* VMo (Pmmn), (100) face, 9.2 Å film: PBEsol E_surf 3.4 J/m²
* Hf3Si2 (P4/mbm), (101) face, 6.4 Å film: CHGNet 0.3.0 (machine-learned potential) E_surf 1.6 J/m²
* TiNb2Ge6 (C222), (001) face, 20.3 Å film: HSE06 (remark: doubtful: it includes the strain energy of another functional's geometry) E_surf 2.1 J/m²
* Na2ScO6I (R-3), (11-20) face, 8.2 Å film: LDA (remark: doubtful: it includes the strain energy of another functional's geometry) E_surf 1.6 J/m²
* ScBiS3 (P21/m), (100) face, 6.1 Å film: BEEF-vdW (remark: doubtful: it includes the strain energy of another functional's geometry) E_surf 0.4 J/m²
* InMnF3 (C2/m), (100) face, 10.8 Å film: HSE06 (remark: not the ground state) E_surf 0.2 J/m²
* La3Ag4Sn2Ge2 (C2/m), (110) surface, 12.9 Å film: r2SCAN E_surf 1.1 J/m²
* La3IrNi2Zn3 (P-62m), (10-10) face, 12.3 Å film: r2SCAN E_surf 1.1 J/m²
* NaAuSe2 (P21/c), (010) surface, 12.5 Å film: vdW-DF-cx (remark: doubtful: it includes the strain energy of another functional's geometry) E_surf 0.8 J/m²
* SnGeSeTe (R3m), (010) face, 8.3 Å film: HSE06 (remark: doubtful: it includes the strain energy of another functional's geometry) E_surf 0.2 J/m²
* Ra2PdO3 (Immm), (001) surface, 20.2 Å film: r2SCAN E_surf 0.4 J/m²
* MgSbSe2Br (C2/m), (110) face, 11.3 Å film: WC (remark: doubtful: it includes the strain energy of another functional's geometry) E_surf 0.3 J/m²
* CoPd3Ni4 (I4/mmm), (100) face, 3.7 Å film: r2SCAN E_surf 2.0 J/m²
* In2PSb (Ima2), (100) face, 10.9 Å film: PBEsol E_surf 0.5 J/m²
* Hf6In2S (Fm-3m), (111) face, 10.5 Å film: PBEsol E_surf 2.1 J/m²
* Ga2O3 (Pbcn), (100) surface, 14.7 Å film: r2SCAN E_surf 1.3 J/m²
* CaYRh2 (P4/mmm), (110) face, 7.1 Å film: PBEsol E_surf 1.4 J/m²
* UB2 (P6/mmm), (11-20) face, 10.7 Å film: HSE06 (remark: doubtful: it includes the strain energy of another functional's geometry) E_surf 3.3 J/m²
* antiferroelectric KCN, (001) face, 21.1 Å film: r²SCAN+rVV10 (remark: doubtful: it includes the strain energy of another functional's geometry) E_surf 0.4 J/m²
* Pb5Se2Te3 (R-3m), (11-20) face, 6.7 Å film: r2SCAN E_surf 0.5 J/m²
* Ta2MoGa2 (P4/mbm), (100) face, 13.4 Å film: vdW-DF2 (remark: doubtful: it includes the strain energy of another functional's geometry) E_surf 1.7 J/m²
* MgCd2SSe2 (Cmc21), (010) surface, 3.6 Å film: PBEsol E_surf 0.3 J/m²
* HfIrCoIn (F-43m), (110) face, 9.0 Å film: LDA (remark: doubtful: it includes the strain energy of another functional's geometry) E_surf 1.9 J/m²
* Mo2Pd3 (I4/mmm), (110) face, 3.8 Å film: r2SCAN E_surf 2.1 J/m²